DFT-r2SCAN gives Tm2Pd2In in P4/mbm a worst-axis resistivity scaling figure of merit ρ_0 × λ of 23.1 ×10⁻¹⁶ Ω m².
DFT-r2SCAN gives Ti2NiIrCu2Al2 in P-4m2 a worst-axis resistivity scaling figure of merit ρ_0 × λ of 15.0 ×10⁻¹⁶ Ω m².
DFT-r2SCAN predicts that Fe3Co in P4/mmm has a worst-axis resistivity scaling figure of merit ρ_0 × λ of 11.1 ×10⁻¹⁶ Ω m² and a spin polarization of the current of 66 %.
r2SCAN+rVV10 predicts that RhAuBi4 in C2/c has a worst-axis resistivity scaling figure of merit ρ_0 × λ of 30.2 ×10⁻¹⁶ Ω m².
DFT-r2SCAN gives Sr2In5Al3 in P-4m2 a worst-axis resistivity scaling figure of merit ρ_0 × λ of 105 ×10⁻¹⁶ Ω m².
DFT-r2SCAN gives Ca7Tl2PbN2 in Cmmm a worst-axis resistivity scaling figure of merit ρ_0 × λ of 64.5 ×10⁻¹⁶ Ω m².
DFT-r2SCAN predicts that Nb4Mo2Ga3C3 in C2/c has a worst-axis resistivity scaling figure of merit ρ_0 × λ of 36.0 ×10⁻¹⁶ Ω m².
DFT-r2SCAN predicts that Zr3C2 in C2/m has a worst-axis resistivity scaling figure of merit ρ_0 × λ of 26.5 ×10⁻¹⁶ Ω m².
r2SCAN+rVV10 gives BaRh in R-3m a worst-axis resistivity scaling figure of merit ρ_0 × λ of 115 ×10⁻¹⁶ Ω m² and a spin polarization of the current of 18 %.
DFT-r2SCAN predicts that La2MgCo2 in P4/mbm has a worst-axis resistivity scaling figure of merit ρ_0 × λ of 35.9 ×10⁻¹⁶ Ω m².
DFT-r2SCAN gives Hf2CoNi6 in C2/m a worst-axis resistivity scaling figure of merit ρ_0 × λ of 14.2 ×10⁻¹⁶ Ω m² and a spin polarization of the current of 11 %.
DFT-r2SCAN gives Ag3AuIn in Pnma a worst-axis resistivity scaling figure of merit ρ_0 × λ of 17.7 ×10⁻¹⁶ Ω m².
DFT-r2SCAN gives Ti4CuAu in P4/mmm a worst-axis resistivity scaling figure of merit ρ_0 × λ of 36.7 ×10⁻¹⁶ Ω m².
DFT-r2SCAN predicts that CoIr3 in P-6m2 has a worst-axis resistivity scaling figure of merit ρ_0 × λ of 17.1 ×10⁻¹⁶ Ω m².
r2SCAN+rVV10 gives MnSbTe in P21/c a worst-axis resistivity scaling figure of merit ρ_0 × λ of 67.8 ×10⁻¹⁶ Ω m² and a spin polarization of the current of 99 %.
DFT-r2SCAN predicts that La4Mg3Pd in P4/mmm has a worst-axis resistivity scaling figure of merit ρ_0 × λ of 24.8 ×10⁻¹⁶ Ω m².